First-principles data

* adsorbed Mo(C$_{6}$H$_{6}$)$_{2}$ on Mo(110): detailed balance with unit sticking on r2SCAN+rVV10//rev-vdW-DF2 (remark: the same calculation in rev-vdW-DF2 missed its lab check on binding energies) log10 of the desorption rate constant in s⁻¹ (200 °C) -8.3, log10 of the desorption rate constant in s⁻¹ (300 °C) -4.1, log10 of the desorption rate constant in s⁻¹ (400 °C) -1.1
* CH3NC(CH3)NCH2 adsorbed on Ru(0001): detailed balance with unit sticking on rev-vdW-DF2 (remark: this method missed its lab check on binding energies) log10 of the desorption rate constant in s⁻¹ (200 °C) -16.7, log10 of the desorption rate constant in s⁻¹ (300 °C) -10.5, log10 of the desorption rate constant in s⁻¹ (400 °C) -6.2
* SiH$_{2}$F$_{2}$/MoSi$_{2}$(110) (tetragonal phase, Mo/Si-terminated): detailed balance with unit sticking on RPBE//rev-vdW-DF2 (remark: the same calculation in rev-vdW-DF2 missed its lab check on binding energies) log10 of the desorption rate constant in s⁻¹ (200 °C) 10.6, log10 of the desorption rate constant in s⁻¹ (300 °C) 11.6, log10 of the desorption rate constant in s⁻¹ (400 °C) 12.3